According to HSE06 on r2SCAN geometries, an In atom (neighbours O at 2.12, 2.17, 2.38, 2.42 and 2.47 Å; nearest metal Ga at 3.01 Å; 2.26 Å from the defect) with the most spin in its sphere at an O vacancy holding one H (charge 0; as H on metal; the missing O was bonded to 2 In, 1 Ga and 1 Zn; nearest metals In at 2.1 Å, Zn at 2.2 Å, In at 2.3 Å, Ga at 3.2 Å and Ga at 3.4 Å) in InGaZnO$_4$ quenched into the amorphous state at 270 K ps⁻¹ (remark: a learned potential made the glass; it may ionize in a larger cell; this form is never the stable one in HSE06) has a net s spin on the atom (in its PAW sphere) of 0.252 electrons, a net p spin on the atom (in its PAW sphere) of 0.062 electrons and a net d spin on the atom (in its PAW sphere) of 0.005 electrons.
According to HSE06 on r2SCAN geometries, a Ga atom (neighbours O at 1.85, 1.86, 1.92 and 2.00 Å; nearest metal In at 3.15 Å; 2.06 Å from the defect) at an O vacancy (charge +1; the missing O was bonded to 3 Ga; nearest metals Ga at 1.8 Å, Ga at 2.1 Å, Ga at 3.0 Å, Zn at 3.1 Å and Ga at 3.5 Å) in a-InGaZnO (In:Ga:Zn = 1:4:1) (remark: a learned potential made the glass; this form is never the stable one in HSE06) has a net s spin on the atom (in its PAW sphere) of 0.011 electrons, a net p spin on the atom (in its PAW sphere) of 0.011 electrons and a net d spin on the atom (in its PAW sphere) of 0.008 electrons.